DFT results

Calculations on CF2GeLa2N4 (#12) with PET-MAD-S 1.6 (machine-learned potential) yield a volume of 15.0 Å³/atom.